Computed values

| Crystal | Space group | Case | Method | Remark | Result |
|---|---|---|---|---|---|
| dissociation of adsorbed Ru(dmbd)(CO)<sub>3</sub> into adsorbed Ru(CH<sub>3</sub>C(CH)C(CH<sub>2</sub>)CH<sub>3</sub>)(CO)<sub>3</sub> and adsorbed H on Ru(10-15) carrying 5.9 preadsorbed CO per nm² | - | 1.69 nm² cell, dmbd: 2,3-dimethylbutadiene | RPBE//rev-vdW-DF2 | any barrier to entering the layer is left out | transition-state energy relative to the gas-phase reactant 0.41 eV |
| a-InGaZnO (In:Ga:Zn = 2:1:1) | - | O atom (bonded to 1 In, 1 Ga and 1 Zn; 2.67 Å from the defect) at interstitial H (charge -1; as a hydroxyl; nearest metals Ga at 2.4 Å, In at 2.5 Å, Ga at 2.7 Å, Zn at 2.7 Å and In at 2.7 Å) | HSE06 on r²SCAN geometries | such values missed their lab check; a learned potential made the glass; metals trap two of the electrons, and in HSE06 such forms are almost never as stable as charge +1; includes a lasting rearrangement of the glass | C_Q(¹⁷O) 5.66 MHz |
| P | Cmce | black phosphorus structure, a < c < b, shear on (010) along [101], other stresses relaxed | r²SCAN+rVV10 | this method missed its lab check | theoretical strength in shear τ<sub>th</sub> (first local maximum of the Cauchy stress) 0.70 GPa; theoretical strength as a fraction of the shear modulus (τ<sub>th</sub>/μ) 0.191 |
| monoclinic HfO<sub>2</sub> | P2<sub>1</sub>/c | niobium substitutional on hafnium (Nb<sub>Hf</sub>), energetically preferred configuration in each charge state | DD-r²SCAN | not checked against measurements | acceptor ionization energy (0/1-) 4.91 eV; shift per unit pressure of the (0/-1) defect level measured from the valence band edge, E<sub>T</sub> − E<sub>V</sub> 28 meV/GPa; pressure derivative of the (0/-1) level depth below the conduction-band minimum -20 meV/GPa |
| the aqueous cleavage of the Si-N bond of Si(NH2)F2-NHSiH3 (a cluster model of silicon nitride) by two HF | - | 3 further explicit waters, etchant at 1 mol/L, its parts already together, associative path | ωB97M-V/C-PCM//B3LYP-D4 | this method missed its lab check | ΔG(separated reactants → product complex) at 25 °C -119.0 kJ mol⁻¹ |
| AlN(0001) with OH (θ = 3/4) and H<sub>2</sub>O (θ = 1/4) coadsorbed on separate top-layer Al atoms | - | Cl atom (in ClH2Si; bonded to Si; accepting 2 H bonds from O) of reacted SiH2Cl2 (split into ClH2Si (on O) and Cl (with no bond to the surface)), 1.00 nm⁻² coverage | r²SCAN on r²SCAN+rVV10 geometries | the slab has an unscreened polarization field; the surface is metastable, as it has a lower form; other products may be lower | net Bader charge of the chlorine atom in the ground state -0.76 e; atoms-in-molecules (AIM) charge on Cl with the core vacancy present and its charge counted 0.01 e; number of electrons gained by the adsorbate on core-hole formation from Bader analysis, which overestimates the charge transfer 0.14 |
| amorphous Si4O5N2 | - | reaction Si-O + HBr → Si-Br + H-O of one molecule with one Si-O bond, at one 1.61 Å bond picked as typical, with the attacked Si bonded to 3 O and 1 N, and the leaving O to 2 Si at an angle of 149° to the bond | r²SCAN+rVV10 | not checked against measurements; a learned potential made the glass | E(pre-reaction complex) − E(empty glass) − E(free molecule) 1.50 eV |
| gaseous Ti(C9H20N3)2Cl2 (C9H20N3 has SMILES CCN=C([N-]C(C)(C)C)N(C)C) | - | from the crystal with space group P21/c, 4 formula units per primitive cell, hypothetical packing copied from the Zr analogue, an ordered model of a disordered crystal | rev-vdW-DF2 | - | μ 7.17 D; mean Ti-Cl bond length 2.300 Å; mean Ti-N bond length 2.100 Å |
| a-InGaZnO (In:Ga:Zn = 2:3:1) | - | In atom (bonded to 6 O at 2.11 to 2.40 Å), no defects, quench #8 | r²SCAN with semicore states | such values missed their lab check, which had only other elements; a learned potential made the glass | indium-115 quadrupolar coupling C_Q 266 MHz |
| amorphous SiO<sub>2</sub> slab bearing 4.1 OH per square nanometer of surface | - | band of the bend of OH bonded to Si (mixed with the motion of the slab's own bonds; the 3rd highest in wavenumber of 3 such; one mode per cell) at the reacting site before the step O-H* + Hf(NEtMe)4 → O-Hf(NEtMe)3* + HNEtMe, 1.5 nm² supercell | r²SCAN+rVV10 | such values missed their lab check in r2SCAN+rVV10; one small patch, and a learned potential made the glass; less sure, as it couples to atoms that were held | harmonic vibrational wavenumber ν̃ 832 cm-1 |
| reaction Pt(CH3)3(Cp)* → Pt(CH3)2(Cp)* + CH3* on Si-terminated PtSi(011) (axes b < a < c) precovered with 2.5 H per nm² | - | 1.58 nm² surface supercell | RPBE//rev-vdW-DF2 | only an estimate, as no saddle converged; it binds differently on the clean surface | transition-state energy relative to that on the clean surface, both referenced to the gas phase 0.18 eV |
| theta-Al<sub>2</sub>O<sub>3</sub> | C2/m | silicon substitutional on aluminum (Si<sub>Al</sub>), 4-fold O-coordinated Al site, mean distance 1.77 Å, total magnetic moment 1 μB for q = 0 and 0 μB for q = -1 | r2SCAN meta-GGA | one charge is never the lowest (negative U); such values missed their lab check | reorganization energy in charge state 0, from the optimized geometry of charge state -1 1.89 eV; S<sub>HR</sub> in charge state 0, from the geometry of charge state -1 27; effective phonon frequency ħΩ for charge state 0 in the 0/-1 configuration coordinate diagram 65 meV; effective phonon frequency ħΩ for charge state -1 in the 0/-1 configuration coordinate diagram 68 meV; PL band width W(0 K) for hole capture by the -1 state 0.90 eV |
| homogeneous gas-phase protolytic reaction between AlH(CH<sub>3</sub>)<sub>2</sub> and H<sub>2</sub>O<sub>2</sub> producing AlH(CH<sub>3</sub>)(OOH) and CH<sub>4</sub> | - | - | r²SCAN-D4//ωB97X-D3(BJ) | - | enthalpy change of the reaction at 298 K -164.3 kJ mol⁻¹ |
| fivefold-coordinated site on the α-AlF<sub>3</sub> (01-12) surface | - | ligand transfer F* + HCl → Cl* + HF, which hands Cl to a top Al atom (originally bonded to 5 F), surface unit cell of 1.92 nm² | r²SCAN+rVV10 | not checked against measurements; the ligand ends on another atom | E<sub>rxn</sub>, isolated reactants to isolated products 0.35 eV |
| Sb_Ti substitutional defect in amorphous TiB<sub>2</sub> | - | sample mean, one value per site | r2SCAN meta-GGA | a learned potential made the glass | net atomic charge of Sb from Bader analysis 0.29 e; Sb Bader volume 18.2 Å^3; magnetic moment of the antimony atom, m(Sb) 0 μB; distance between Sb and the closest atom 2.37 Å |
| polar o-ZrO<sub>2</sub> with 6.25% of the cations replaced by Ga and 1.56% of the O sites left vacant as compensation | - | ε<sub>xx</sub> = ε<sub>yy</sub> = +2% referred to the polar phase's (111) plane, this phase's own lowest-energy orientation, one SQS realization, Zr<sub>30</sub>Ga<sub>2</sub>O<sub>63</sub> | r²SCAN+rVV10 | - | average effective coordination number of Ga 5.0; mean Ga bond length 1.970 Å; average effective coordination number of Zr 6.4; mean Zr bond length 2.142 Å; average effective coordination number of O 3.2; mean O bond length 2.132 Å |
| Ti<sub>5</sub>Si<sub>3</sub> | P6<sub>3</sub>/mcm | chlorine in an interstitial position (Cl<sub>i</sub>), most favorable site, Cl 6-fold coordinated to Ti, μ_Cl referenced to HCl consumed and H<sub>2</sub> formed | r²SCAN+rVV10 on rescaled r²SCAN geometries | not checked against measurements | E<sub>sol</sub> (no ZPE) -1.01 eV; solution energy including r2SCAN zero-point energy -1.00 eV |
| gas-phase dissociative ionization e⁻ + NiMe2(tmeda) → NiMe(tmeda) + CH3⁺ + 2 e⁻ | - | tmeda: tetramethylethylenediamine | B2GP-PLYP-D3(BJ)//ωB97X-D3(BJ) | not checked against measurements | 0 K thermochemical limit for the reaction 11.52 eV |
| V_O filled by one H in amorphous In-Si-O, In:Si = 14:1 | - | - | r2SCAN meta-GGA | a learned potential made the glass; not checked against measurements; leaves out levels buried in the valence band; some of its traps are shallow in r2SCAN, and may ionise in a larger cell | σ(occupied KS defect level) over sites, q = -1 0.26 eV |
| amorphous-phase Ga<sub>2</sub>O<sub>3</sub> | - | O atom (bonded to 3 Ga; 2.85 Å from the defect) at an O vacancy (charge +2; the missing O was bonded to 3 Ga; nearest metals Ga at 2.0 Å, Ga at 2.2 Å, Ga at 2.6 Å, Ga at 3.1 Å and Ga at 3.4 Å) | HSE06 on r²SCAN geometries | such values missed their lab check; a learned potential made the glass | C_Q(¹⁷O) 4.96 MHz |
| reaction Si(CH3)(OC(CH3)(CHC(CH3)(O)))* → acac* + SiCH3* on Pt(111) | - | acac: acetylacetonate | rev-vdW-DF2 | not checked against measurements | energy change of the surface reaction, each species adsorbed on its own 0.63 eV |
| Ga7AlAs8 | F-43m | interstitial Na, an ordered alloy, with the pure elements as reservoirs | HSE06 hybrid DFT | a lower state may be missing; not checked against measurements | formation energy with the Fermi level at midgap 0.75 eV; most stable charge state with the Fermi level at midgap 1 e; defect formation energy of the +1 charge state for E<sub>F</sub> at the valence band edge 0.01 eV |
| vitreous Ta<sub>3</sub>N<sub>5</sub> | - | reaction Ta-N + NH3 → Ta-NH2 + H-N of one molecule with one Ta-N bond, one typical site with d(Ta–N) = 2.06 Å, CN(attacked Ta) = 5 N, CN(leaving N) = 4 Ta, ∠Ta–N–Ta = 100°, 112° and 134° to this bond | PBE0-D3(BJ) on r²SCAN+rVV10 geometries | a learned potential made the glass | calculated band gap E<sub>g</sub> at Γ of the pristine host (no molecule present) 3.08 eV; calculated Γ–Γ gap of the periodic cell at the reactant-complex geometry 3.02 eV |
| a-InGaZnO (In:Ga:Zn = 1:3:2) | - | O atom (bonded to 1 In, 1 Ga and 1 Zn; 2.93 Å from the defect) at an O vacancy holding one H (charge +1; as H on metal; the missing O was bonded to 2 In, 1 Ga and 1 Zn; nearest metals In at 2.0 Å, Zn at 2.1 Å, In at 2.4 Å, Ga at 3.0 Å and Ga at 3.3 Å) | r2SCAN meta-GGA | not checked against measurements; a learned potential made the glass; without the cell's charged background, about 0.2 eV higher per unit of positive charge; with the core hole its sign may differ | initial-state O 1s binding energy relative to the average for oxygen in the defect-free film -0.09 eV; ΔE<sub>B</sub>(O 1s, initial state) with respect to the same site in the defect-free cell 0.26 eV |
| DMAS/bare InAs(110) | - | 0.64 intact molecules per nm² | ωB97M-V//r²SCAN+rVV10 | the same calculation in r2SCAN+rVV10 missed its lab check | adsorption energy (negative if bound) -1.13 eV |
| amorphous In-Zn oxide (In:Zn = 5:1) | - | O atom (bonded to 3 In and 1 Zn at 2.10 to 2.12 Å), defect-free, quenched sample 4 | r²SCAN with semicore states | such values missed their lab check; a learned potential made the glass | C_Q(¹⁷O) 2.98 MHz |
| bare Cu(111) slab | - | surface Cu atom (bonded to 9 Cu, and to O of the adsorbate; 0.1 Å above the adsorbate-free surface's top heavy atom; one of 2 alike) beside intact adsorbed Si(OMe)4, 1.14 nm⁻² coverage | r²SCAN+rVV10 | - | shortest Cu–Cu bond length 2.53 Å; maximum bond distance r<sub>max</sub>(Cu–Cu) 2.55 Å; Cu–O(ads) bond length 2.26 Å |
| β-Si3N4(0001) with 6.0 NH2 and 6.0 NH per nm² | - | band of the bend of NH bonded to Mo and N (mixed with the motion of the slab's own bonds; the lower in wavenumber of 2 such; 2 modes per cell) at the reacting site after the step N-MoF5* + N2H4 → N-MoF4(NHNH2)* + HF (earlier: MoF6 binds at N-H and loses F as HF; one surface proton had also moved), 1.5 nm² cell | rev-vdW-DF2 | not checked against measurements; the product may have lower forms; less sure, as it couples to atoms that were held | integrated IR absorption intensity per cell, polarised along the surface normal 18 km/mol |
| fluorinated rutile GeO2(110), with 5.6 terminal F and 5.6 bridging F per nm², after adsorbing 1.9 HF per nm² | - | 1.07 nm² cell | HSE06//r²SCAN+rVV10 | sensitive to the slab's thickness | valence band maximum of the slab's upper half relative to vacuum -11.02 eV; lowest unoccupied state in the upper half of the slab, referenced to the vacuum level -6.95 eV |
| IrCl3 + H2O2 → Ir(OOH)Cl2 + HCl (gas-phase protonolysis) | - | - | ωB97M-V//ωB97X-D3(BJ) | this method missed its lab check on transition metals' reaction enthalpies; a ground state's spin is unsure; strong spin-orbit coupling is left out | enthalpy change of the reaction at 298 K 5.4 kJ mol⁻¹; molar Gibbs energy change on reaction at 100 °C and a pressure of 1 bar 13.4 kJ mol⁻¹; molar Gibbs energy change on reaction at 200 °C and a pressure of 1 bar 15.2 kJ mol⁻¹; molar Gibbs energy change on reaction at 300 °C and a pressure of 1 bar 16.9 kJ mol⁻¹; molar Gibbs energy change on reaction at 400 °C and a pressure of 1 bar 18.3 kJ mol⁻¹ |
| fluorine-passivated Si(100)-2×1 surface with one fluorine atom on each dimer atom | - | etch step (*Si)2SiF2 + Br2(g) → (*Si)SiBrF2 + *SiBr (Br2 breaking the Si-Si back bond; once the site has reacted with 1 F2), 1.18 nm² supercell | HSE06-D3(BJ)//r²SCAN+rVV10 with a ωB97M-V cluster correction | r2SCAN+rVV10 missed its lab check on barriers; a lower path may exist | energy barrier from the adsorbed reactants to the transition state 1.30 eV; transition-state energy relative to the separated reactants 1.04 eV; reverse barrier height 2.62 eV; effective activation energy E<sub>a</sub>,eff (greatest rise from any state to any later state) 1.30 eV |
| inward carbon diffusion at Al<sub>3</sub>Ta(110) (Al-terminated) | - | from the most stable adsorbed state of C to its most stable absorbed state at depth ≤ 2.15 Å, at 1.4 atoms/nm² | rev-vdW-DF2 | not checked against measurements | zero-point-exclusive overall barrier height 1.04 eV; ΔZPE‡ -0.03 eV |